Calculated properties

With r²SCAN, we obtain for Ba2ZnGa4Ge3 in P-4m2, no. 115 a Re εr at 633 nm wavelength of -2.4 and an ε″(633 nm) of 25.